{"compound": "HgCd2Mg2Se5", "space_group": "Imm2", "method": "LDA", "computed lowest direct bandgap [eV]": 0.711}
{"compound": "Cu4AgLi5", "space_group": "Cmmm", "system": "-2.25% strain along [100], no Poisson relaxation", "method": "r2SCAN+rVV10", "density of states N(E) averaged over approximately EF ± 0.2 eV [states/eV per atom]": 0.290}
{"compound": "PdSb2", "space_group": "Pnnm", "system": "under uniaxial strain of -2.4% in the [010] direction", "method": "PBEsol", "remark": "without LO-TO splitting", "highest optical phonon frequency at Γ [cm^-1]": 217}
{"compound": "CdBeSeTe", "space_group": "Pmm2", "system": "ε_biax = +1.5% in the (100) plane", "method": "optPBE-vdW", "remark": "without LO-TO splitting", "highest optical phonon frequency at Γ [cm^-1]": 436}
{"compound": "EuVNiAs2", "space_group": "I-4m2", "method": "PBEsol", "volume per atom [Å3/atom]": 18}
{"compound": "Sr2CAs2ClBr", "space_group": "Cm", "system": "-1.5% uniaxial strain along [010], other dimensions held", "method": "HSE06", "computed bandgap energy [eV]": 1.8}
{"compound": "SrCaNCl", "space_group": "P63mc", "method": "r2SCAN", "remark": "without LO-TO splitting", "highest optical phonon frequency at Γ [cm^-1]": 489}
{"compound": "Y2MgGeO6", "space_group": "R-3", "method": "RS-DDH", "computed bandgap energy [eV]": 7.4}
{"compound": "Sr2MnZnO2Se2", "space_group": "Cm", "method": "PET-OMat-S (machine-learned potential)", "volume per atom [Å3/atom]": 22}
{"compound": "NbCaNO2", "space_group": "P4mm", "method": "MACE-MPA-0 (machine-learned potential)", "bulk modulus B [GPa]": 101}
{"compound": "Al4GaInN3P3", "space_group": "Cm", "method": "r2SCAN", "volume per atom [Å3/atom]": 16}
{"compound": "Pd2Pt", "space_group": "Cmcm", "method": "r2SCAN+SOC", "volume per atom [Å3/atom]": 15}